Calculated properties

r2SCAN+rVV10 predicts that Cd3SnCl8 [R-3m] has a conduction-band effective mass of 0.47 m₀.